Simulation summary

r2SCAN run on In4Al3P3As4 in No. 8, mercury substitutional on aluminum (site 2 of 3), 1 in 9 finished: lattice parameter a = 7.166 Å, unit-cell edge length b = 4.136 Å, length of lattice vector c = 23.77 Å, average bond length at the dopant site (4 nearest neighbors) = 2.604 Å, change in cell volume per atom = 0.759 %
r2SCAN run on Hg2NbF6 (mercury niobium fluoride) in No. 162 finished: lattice parameter a = 4.981 Å, length of lattice vector c = 7.000 Å
PBEsol run on Li2Sn2Se3 (lithium tin selenide) in No. 2 finished: lattice parameter a = 4.261 Å, unit-cell edge length b = 6.634 Å, length of lattice vector c = 6.842 Å
PBEsol run on SnGe5Se3Te3 in No. 8 finished: lattice parameter a = 13.81 Å, unit-cell edge length b = 4.082 Å, length of lattice vector c = 11.68 Å, crystallographic density D_x = 6.178 g/cm³, mean distance to the closest neighbouring atom = 2.759 Å, angle β between the conventional lattice vectors a and c = 115.9 °
r2SCAN run on Ca2Ir4NiP3 (calcium iridium nickel phosphide) in No. 115, copper substitutional on iridium (site 3 of 3), 1 in 12 finished: lattice parameter a = 4.025 Å, length of lattice vector c = 9.739 Å, average bond length at the dopant site (5 nearest neighbors) = 2.332 Å, change in cell volume per atom = -0.923 %
r2SCAN run on wurtzite-derived Zn3MoN4, gallium substitutional on zinc (site 2 of 2), 1 in 12 finished: lattice parameter a = 6.506 Å, unit-cell edge length b = 5.621 Å, length of lattice vector c = 5.293 Å, average bond length at the dopant site (4 nearest neighbors) = 1.950 Å, change in cell volume per atom = 0.033 %
r2SCAN run on CsMg2Zn2As3 (cesium magnesium zinc arsenide) in No. 47, gold substitutional on zinc, 1 in 8 finished: lattice parameter a = 4.224 Å, unit-cell edge length b = 4.358 Å, length of lattice vector c = 10.96 Å, average bond length at the dopant site (8 nearest neighbors) = 2.990 Å, change in cell volume per atom = 0.659 %
r2SCAN run on Sr-Zr-Cu compound SrZrCu10 in No. 47, silver substitutional on copper (site 2 of 5), 1 in 20 finished: lattice parameter a = 4.031 Å, unit-cell edge length b = 4.998 Å, length of lattice vector c = 8.896 Å, average bond length at the dopant site (8 nearest neighbors) = 2.690 Å, change in cell volume per atom = 2.080 %